B19 MoRh in Pmma, (100) face, 11.0 Å thick film by r2SCAN meta-GGA -> density of states within about 0.2 eV of the Fermi level 0.860 states/eV per atom
BaRh2In, (10-10)-oriented film, ca. 12 Å thick, in the ordered crystal's own setting by DFT-LDA -> density of states within about 0.2 eV of the Fermi level 0.742 states/eV per atom
ScNiCu in Cmcm, (100) face, 3.9 Å thick film by r2SCAN meta-GGA -> density of states within about 0.2 eV of the Fermi level 0.656 states/eV per atom
LuCd, (110)-oriented film, ca. 13 Å thick by HISS+SOC -> density of states within about 0.2 eV of the Fermi level 0.547 states/eV per atom
ScZr2Au6 in C2/m, (010) face, 15.3 Å thick film by DFT (PBEsol) -> density of states within about 0.2 eV of the Fermi level 0.457 states/eV per atom
Hf2CrN3 in Immm, (001) face, 9.2 Å thick film by HSEsol -> density of states within about 0.2 eV of the Fermi level 0.204 states/eV per atom, spin polarisation near the Fermi level 15.52 %, largest spin moment on one atom 2.698 μB
Hf2ZnC, (10-10) film, about 8 Å thick (on the ordered crystal's own axes), with Pb for the outermost Zn by vdW-DF3-opt1 (remark: doubtful) -> density of states within about 0.2 eV of the Fermi level 0.536 states/eV per atom
Y5RuCu4 in P4/mmm, (110) face, 9.6 Å thick film by r2SCAN+SOC -> density of states within about 0.2 eV of the Fermi level 0.788 states/eV per atom
BaLaSi2 in Cmcm, (100) face, 11.4 Å thick film by HSE06 hybrid DFT -> density of states within about 0.2 eV of the Fermi level 0.522 states/eV per atom
RhSn2 in Fm-3m by vdW-DF3-opt1 -> density of states within about 0.2 eV of the Fermi level 0.408 states/eV per atom, mean Fermi velocity 7.998 10⁵ m/s
Ti3Te in Pm-3m, (111) face, 14.1 Å thick film by mBEEF -> density of states within about 0.2 eV of the Fermi level 1.180 states/eV per atom
Ag2TcBr6 in R-3 by HSE06 hybrid DFT (remark: doubtful: the cells may be in different spin or electronic states, so their differences needn't come from the stated change) -> density of states within about 0.2 eV of the Fermi level 0.623 states/eV per atom